Computed values

At the PBE+D3(BJ) level, Cd2Cl3Hg2I5 (No. 25) (+1% biaxial strain in the (001) plane) shows a longest center-to-vertex distance in the Cd coordination polyhedron of 2.815 angstrom and a strain perpendicular to the (001) plane of -1.934 %.
According to DFT (PBE), MgCd2ZnTe4 (Cm) (-1% biaxial strain in the (001) plane) has a longest center-to-vertex distance in the Cd coordination polyhedron of 2.849 angstrom and a strain perpendicular to the (001) plane of 1.058 %.
At the DFT (PBE) level, cadmium metastannate (No. 12) (-3% biaxial strain in the (010) plane) shows a longest center-to-vertex distance in the Cd coordination polyhedron of 2.205 angstrom and a strain perpendicular to the (010) plane of 2.102 %.
At the PBE+D3(BJ) level, CdO6Sn5 (No. 25) (+1% biaxial strain in the (001) plane) shows a longest center-to-vertex distance in the Cd coordination polyhedron of 2.350 angstrom and a strain perpendicular to the (001) plane of -0.416 %.
According to DFT-LDA, CdMg5Te6 (C2) (+2% uniaxial strain along [010]) has a longest center-to-vertex distance in the Cd coordination polyhedron of 2.801 angstrom and an average strain perpendicular to the loading direction of -0.510 %.
At the DFT (PBEsol) level, AsCaCdI (No. 25) (+3% uniaxial strain along [001]) shows a longest center-to-vertex distance in the Cd coordination polyhedron of 2.538 angstrom and an average strain perpendicular to the loading direction of -1.188 %.
According to DFT (PBE), Mg2Cd3SeTe4 (Cm) (+3% uniaxial strain along [010]) has a longest center-to-vertex distance in the Cd coordination polyhedron of 2.876 angstrom and an average strain perpendicular to the loading direction of -1.032 %.
According to DFT (r2SCAN), Cd3Se2Te2Zn (No. 38) (-2.4% uniaxial strain along [001]) has a longest center-to-vertex distance in the Cd coordination polyhedron of 2.806 angstrom and an average strain perpendicular to the loading direction of 0.968 %.
At the DFT (PBEsol) level, Cd2SSe (Pm) (-0.5% uniaxial strain along [100]) shows a longest center-to-vertex distance in the Cd coordination polyhedron of 2.641 angstrom and an average strain perpendicular to the loading direction of 0.181 %.
According to DFT (PBE), CdHgS2 (No. 25) (-2% biaxial strain in the (100) plane) has a longest center-to-vertex distance in the Cd coordination polyhedron of 2.562 angstrom and a strain perpendicular to the (100) plane of 1.976 %.
At the DFT (PBEsol) level, Mg3Cd4SeTe6 (Cm) (+1% biaxial strain in the (001) plane) shows a longest center-to-vertex distance in the Cd coordination polyhedron of 2.813 angstrom and a strain perpendicular to the (001) plane of -1.214 %.
According to DFT (PBEsol), CdO2Zn (No. 26) (+1.5% biaxial strain in the (010) plane) has a longest center-to-vertex distance in the Cd coordination polyhedron of 2.223 angstrom and a strain perpendicular to the (010) plane of -1.934 %.